DFT results

[DFT (PBEsol)] low-cristobalite SiO2(101) (single-silanol coverage: 4.9 nm⁻²), band of the antisymmetric C-H stretch of CH3 bonded to C (4 modes per cell) at the reacting site after the step O-H* + Ru(EtCp)(dmpd) → O-Ru(dmpd)* + EtCpH (dmpd = 2,4-dimethylpentadienyl), A_cell = 1.6 nm² (remark: such values missed their lab check in r2SCAN+rVV10; the product may have lower forms): intensity-weighted mean harmonic frequency = 3018 cm^-1
[HISS] monoclinic HfO2, carbon–vacancy complex (C_O–V_O), 4-fold Hf-coordinated O site (mean distance 2.20 Å) and 3-fold Hf-coordinated O site (mean distance 2.08 Å), total magnetic moment 0 μB for q = +2 and 1 μB for q = +1, metastable configuration for q = +1 (remark: it has rearranged away from the named sites; one charge is never the lowest (negative U); one vibration describes it poorly; the carrier moves to other atoms on the way, and a lower barrier may exist; such barriers missed their lab check, and real ones can be far lower): classical thermal barrier for electron capture from the 1D configuration-coordinate model, starting charge state +2 = 0.03 eV, Marcus barrier for electron capture in charge state +2 = 0.00 eV